When the Si3H8 adsorbate on the Si termination of HfSi(210) (axis convention b < c < a) is calculated with detailed balance with unit sticking on RPBE//rev-vdW-DF2 (remark: the same calculation in rev-vdW-DF2 missed its lab check on binding energies; an adsorbate has partly split), the log10 of the desorption rate constant in s⁻¹ (200 °C) is 9.1, the log10 of the desorption rate constant in s⁻¹ (300 °C) is 10.9 and the log10 of the desorption rate constant in s⁻¹ (400 °C) is 12.2.
We ran detailed balance with unit sticking on rev-vdW-DF2 on SiH3N(C(CH3)(NCH3))(CH3) adsorbed on Ru/Si-terminated CsCl-type RuSi(110) (remark: this method missed its lab check on binding energies; some starts fell apart, so it may be short-lived) and found that its log10 of the desorption rate constant in s⁻¹ (200 °C) is -4.2, its log10 of the desorption rate constant in s⁻¹ (300 °C) is -0.1 and its log10 of the desorption rate constant in s⁻¹ (400 °C) is 2.8.
When NH3 adsorbed on Ni-terminated δ-Ni2Si(100) (axes b < a < c) is calculated with detailed balance with unit sticking on RPBE//rev-vdW-DF2 (remark: the same calculation in rev-vdW-DF2 missed its lab check on binding energies), the log10 of the desorption rate constant in s⁻¹ (200 °C) is 7.4, the log10 of the desorption rate constant in s⁻¹ (300 °C) is 8.7 and the log10 of the desorption rate constant in s⁻¹ (400 °C) is 9.6.
We ran detailed balance with unit sticking on optB88-vdW//rev-vdW-DF2 on atomic I adsorbed on Si-terminated hexagonal MoSi2(10-11) (remark: the same calculation in rev-vdW-DF2 missed its lab check on binding energies; the surface itself rearranges) and found that its log10 of the desorption rate constant in s⁻¹ (200 °C) is -13.8, its log10 of the desorption rate constant in s⁻¹ (300 °C) is -8.9 and its log10 of the desorption rate constant in s⁻¹ (400 °C) is -5.5.
When HMe-amd adsorbed on Co(0001) (HMe-amd: N,N'-dimethylacetamidine) is calculated with detailed balance with unit sticking on optB88-vdW//rev-vdW-DF2 (remark: the same calculation in rev-vdW-DF2 missed its lab check on binding energies), the log10 of the desorption rate constant in s⁻¹ (200 °C) is 3.9, the log10 of the desorption rate constant in s⁻¹ (300 °C) is 6.6 and the log10 of the desorption rate constant in s⁻¹ (400 °C) is 8.5.
We ran detailed balance with unit sticking on optB88-vdW//rev-vdW-DF2 on Al(acac)(N(CH3)2)2 on the mixed Al/Sc termination of Al3Sc(111) (acac: acetylacetonate) (remark: the same calculation in rev-vdW-DF2 missed its lab check on binding energies) and found that its log10 of the desorption rate constant in s⁻¹ (200 °C) is -2.2, its log10 of the desorption rate constant in s⁻¹ (300 °C) is 1.8 and its log10 of the desorption rate constant in s⁻¹ (400 °C) is 4.6.
We ran detailed balance with unit sticking on optB88-vdW//rev-vdW-DF2 on HCl adsorbed on Si-terminated C49-TiSi2(021) (axes a < c < b) (remark: the same calculation in rev-vdW-DF2 missed its lab check on binding energies) and found that its log10 of the desorption rate constant in s⁻¹ (200 °C) is 11.5, its log10 of the desorption rate constant in s⁻¹ (300 °C) is 11.9 and its log10 of the desorption rate constant in s⁻¹ (400 °C) is 12.2.
We ran detailed balance with unit sticking on r2SCAN+rVV10//rev-vdW-DF2 on Al(N(CH3)2)(CH3)2 adsorbed on Mo(111) (remark: the same calculation in rev-vdW-DF2 missed its lab check on binding energies) and found that its log10 of the desorption rate constant in s⁻¹ (200 °C) is -23.7, its log10 of the desorption rate constant in s⁻¹ (300 °C) is -16.2 and its log10 of the desorption rate constant in s⁻¹ (400 °C) is -10.9.
We ran detailed balance with unit sticking on optB88-vdW//rev-vdW-DF2 on HCN(ads) on Ti5Si3(0001) with Si/Ti termination (remark: the same calculation in rev-vdW-DF2 missed its lab check on binding energies; its magnetic state may differ from rev-vdW-DF2's; the program warned about an electronic state) and found that its log10 of the desorption rate constant in s⁻¹ (200 °C) is -25.4, its log10 of the desorption rate constant in s⁻¹ (300 °C) is -17.9 and its log10 of the desorption rate constant in s⁻¹ (400 °C) is -12.7.
We ran detailed balance with unit sticking on r2SCAN+rVV10//rev-vdW-DF2 on C2H2 on N-terminated ε-TaN(10-11) (remark: the same calculation in rev-vdW-DF2 missed its lab check on binding energies) and found that its log10 of the desorption rate constant in s⁻¹ (200 °C) is -24.6, its log10 of the desorption rate constant in s⁻¹ (300 °C) is -17.4 and its log10 of the desorption rate constant in s⁻¹ (400 °C) is -12.3.
When Ru(EtCp)(dmpd) adsorbed on Ru(10-15) (dmpd: 2,4-dimethylpentadienyl) is calculated with detailed balance with unit sticking on optB88-vdW//rev-vdW-DF2 (remark: the same calculation in rev-vdW-DF2 missed its lab check on binding energies), the log10 of the desorption rate constant in s⁻¹ (200 °C) is -26.9, the log10 of the desorption rate constant in s⁻¹ (300 °C) is -19.1 and the log10 of the desorption rate constant in s⁻¹ (400 °C) is -13.7.
When CH3NH2(ads) on Al-terminated CuAl2(001), θ phase is calculated with detailed balance with unit sticking on rev-vdW-DF2 (remark: this method missed its lab check on binding energies), the log10 of the desorption rate constant in s⁻¹ (200 °C) is 5.5, the log10 of the desorption rate constant in s⁻¹ (300 °C) is 7.4 and the log10 of the desorption rate constant in s⁻¹ (400 °C) is 8.7.
When adsorbed CH3I on Si-terminated tetragonal WSi2(112) is calculated with detailed balance with unit sticking on rev-vdW-DF2 (remark: this method missed its lab check on binding energies), the log10 of the desorption rate constant in s⁻¹ (200 °C) is 9.8, the log10 of the desorption rate constant in s⁻¹ (300 °C) is 10.6 and the log10 of the desorption rate constant in s⁻¹ (400 °C) is 11.1.
When Ni(acac)2 adsorbed on Al/Ni-terminated NiAl(110) (acac: acetylacetonate) is calculated with detailed balance with unit sticking on rev-vdW-DF2 (remark: this method missed its lab check on binding energies), the log10 of the desorption rate constant in s⁻¹ (200 °C) is -0.8, the log10 of the desorption rate constant in s⁻¹ (300 °C) is 2.4 and the log10 of the desorption rate constant in s⁻¹ (400 °C) is 4.6.
When cyclo[CH2CH2CH2CH2CH2]* on Si-terminated RhSi(011) (MnP structure, b < a < c) is calculated with detailed balance with unit sticking on optB88-vdW//rev-vdW-DF2 (remark: the same calculation in rev-vdW-DF2 missed its lab check on binding energies), the log10 of the desorption rate constant in s⁻¹ (200 °C) is 10.0, the log10 of the desorption rate constant in s⁻¹ (300 °C) is 11.0 and the log10 of the desorption rate constant in s⁻¹ (400 °C) is 11.7.
When CO2 adsorbed on the (110) facet of Al3Ti with Al as the terminating layer is calculated with detailed balance with unit sticking on r2SCAN+rVV10//rev-vdW-DF2 (remark: the same calculation in rev-vdW-DF2 missed its lab check on binding energies), the log10 of the desorption rate constant in s⁻¹ (200 °C) is 7.4, the log10 of the desorption rate constant in s⁻¹ (300 °C) is 8.9 and the log10 of the desorption rate constant in s⁻¹ (400 °C) is 10.0.